| Crystal | System | Functional | Electron affinity [eV] |
|---|---|---|---|
| boron nitride | two-dimensional crystal | DFT-PBE | 1.19 |
| tungsten(IV) telluride | two-dimensional crystal | revPBE | 3.59 |